When ZrTiSi (I4/mmm) is calculated with r2SCAN meta-GGA, the energy of formation is -0.83 eV per atom.
We ran r2SCAN meta-GGA on NaMn2AsS (I4mm) and found that its energy of formation is -0.82 eV per atom.
We ran r2SCAN meta-GGA on Cs2InAlH6 (C2/m) and found that its energy of formation is -0.28 eV per atom.
We ran PBE+U on TlNiF$_6$ (P$\bar{1}$) and found that its energy of formation is -1.95 eV per atom.
When Li$_2$CdSnS$_4$ (I$\bar{4}$) is calculated with HSEsol, the energy of formation is -0.96 eV per atom.
When MgBe$_2$TeO$_6$ (R$\bar{3}$) is calculated with r2SCAN meta-GGA, the energy of formation is -2.20 eV per atom.
When NdCu2Ga6 (P4/mmm) is calculated with r2SCAN meta-GGA, the energy of formation is -0.21 eV per atom.
When triclinic copper tungstate is calculated with r2SCAN meta-GGA, the energy of formation is -1.79 eV per atom. Experimentally, it has a formation enthalpy of -1105 kJ/mol (298 K).